At the DD-RSH-CAM level, substitutional K on the Ge site in α-quartz germanium oxide [P3121, No. 152] (remark: this charge state isn't settled) shows a closest potassium–oxygen distance, charge state +3 of 2.56 angstrom, a distance of the K atom from the lattice site, charge +3 of 1.68 angstrom, a closest potassium–oxygen distance, charge state +2 of 2.58 angstrom, a distance of the K atom from the lattice site, charge +2 of 1.74 angstrom, a closest potassium–oxygen distance, charge state 0 of 2.50 angstrom and a distance of the K atom from the lattice site, charge 0 of 1.45 angstrom. According to r²SCAN, substitutional K on the Hf site in ordered Hf0.5Zr0.5O2 [Cmmm, No. 65] (remark: this charge state isn't settled) has a closest potassium–oxygen distance, charge state +1 of 2.37 angstrom, a distance of the K atom from the lattice site, charge +1 of 0.48 angstrom, a closest potassium–oxygen distance, charge state -2 of 2.31 angstrom, a distance of the K atom from the lattice site, charge -2 of 0.23 angstrom, a closest potassium–oxygen distance, charge state -3 of 2.31 angstrom and a distance of the K atom from the lattice site, charge -3 of 0.05 angstrom.